{"formula": "Li4AgCl5", "sg": "#160", "case": "+2% uniaxial deformation along [1-100]", "xc": "r2SCAN", "remark": "without LO-TO splitting", "top optical phonon [cm⁻¹]": 424}
{"formula": "Cd4STe3", "sg": "#25", "xc": "PET-MAD-S 1.6 (machine-learned potential)", "remark": "without LO-TO splitting", "top optical phonon [cm⁻¹]": 245}
{"formula": "hexagonal close-packed titanium", "case": "ε = +1% along [11-20], all other strain components zero", "xc": "GFN1-xTB (tight binding)", "remark": "without LO-TO splitting", "top optical phonon [cm⁻¹]": 304}
{"formula": "Sb2Se2Te", "sg": "#166", "case": "sheared by +1.5% between the [11-20] and [0001] axes", "xc": "MACE-MPA-0+D3(BJ) (machine-learned potential)", "remark": "without LO-TO splitting", "top optical phonon [cm⁻¹]": 199}
{"formula": "Mg3ZnO4", "sg": "#215", "case": "under 16 GPa", "xc": "PBEsol", "remark": "without LO-TO splitting", "top optical phonon [cm⁻¹]": 629}
{"formula": "Cs2Cd2SPo2", "sg": "#12", "case": "+3% uniaxial deformation along [001]", "xc": "r2SCAN", "remark": "without LO-TO splitting", "top optical phonon [cm⁻¹]": 311}
{"formula": "Ca2AgGaTe4", "sg": "#121", "xc": "PBEsol", "remark": "without LO-TO splitting", "top optical phonon [cm⁻¹]": 210}
{"formula": "RbBrF2", "sg": "#194", "xc": "PBEsol", "remark": "without LO-TO splitting", "top optical phonon [cm⁻¹]": 508}